{"compound": "hexagonal Pt₂Tl", "space_group": "P6₃/mmc", "method": "r²SCAN", "magnetic moment [μB/atom]": 0.00}
{"compound": "orthorhombic W₂O₃Cl₆", "space_group": "Cmm2", "method": "r2SCAN+D4", "magnetic moment [μB/atom]": 0.00}
{"compound": "trigonal TaMo₂S₆", "space_group": "P3m1", "method": "r²SCAN", "remark": "the magnetic order is undecided", "magnetic moment [μB/atom]": 0.07}
{"compound": "rhombohedral KPbF₃", "space_group": "R3c", "method": "r²SCAN", "magnetic moment [μB/atom]": 0.00}
{"compound": "Hg2IBr3", "space_group": "C2", "method": "r2SCAN+rVV10", "magnetic moment [μB/atom]": 0.00}
{"compound": "hexagonal WO₂", "space_group": "P6₃/mmc", "method": "r2SCAN+U", "magnetic moment [μB/atom]": 0.00}
{"compound": "hexagonal Mo₅Si₃", "space_group": "P6₃/mcm", "method": "r²SCAN", "magnetic moment [μB/atom]": 0.00}
{"compound": "orthorhombic KPtSi", "space_group": "Pnma", "method": "r2SCAN+rVV10", "magnetic moment [μB/atom]": 0.00}
{"compound": "tetragonal Li₅MgSi₂", "space_group": "P4̄m2", "method": "r²SCAN", "magnetic moment [μB/atom]": 0.00}
{"compound": "tetragonal Nb₅VTe₄", "space_group": "P4/mmm", "method": "r2SCAN+rVV10", "remark": "the magnetic order is undecided", "magnetic moment [μB/atom]": 0.00}
{"compound": "tetragonal RbZn₂PPo", "space_group": "I4mm", "method": "r²SCAN", "magnetic moment [μB/atom]": 0.00}
{"compound": "rhombohedral TlSbSe₂", "space_group": "R3m", "method": "r²SCAN", "magnetic moment [μB/atom]": 0.00}